Computed values

Compound & Space group & Theory & Calculated E_g [eV] \\
\hline
Mo2CCl2 & P-3m1, #164 & HSE06+D3 & 1.31 \\